Calculated properties

With r2SCAN+rVV10, we obtain for a free-standing (100) film of 6 cation layers cut from monoclinic (P21/c) ZrO2 (with 1 × (O replaced by 2 Cl) on each face per 28 Å² cell) (remark: not checked against measurements) an average bond length of 2-fold coordinated surface Cl of 2.62 Å, a mean QTAIM charge of surface Cl with 2 nearest-neighbour cations of -0.64 e, an average bond length of 2-fold coordinated surface O of 1.91 Å, a mean QTAIM charge of surface O with 2 nearest-neighbour cations of -1.14 e, an average bond length of 4-fold coordinated surface O of 2.20 Å and a mean QTAIM charge of surface O with 4 nearest-neighbour cations of -1.37 e. Calculations on a free-standing (111) film of 5 cation layers cut from polar orthorhombic (Pca21) Hf0.5Zr0.5O2 (polar axis c, Hf and Zr in alternate planes, with 1 × (O replaced by 2 Cl) on each face per 45 Å² cell) with r2SCAN+rVV10 (remark: not checked against measurements; it may have no barrier to the lower form; only metastable) yield an average bond length of 2-fold coordinated Cl at the positive polar surface of 2.69 Å, an avg. Bader charge of Cl (CN = 2, +P surface) of -0.70 e, an average bond length of 3-fold coordinated Cl at the positive polar surface of 2.75 Å, an avg. Bader charge of Cl (CN = 3, +P surface) of -0.72 e, an average bond length of 3-fold coordinated O at the positive polar surface of 2.13 Å and an avg. Bader charge of O (CN = 3, +P surface) of -1.30 e.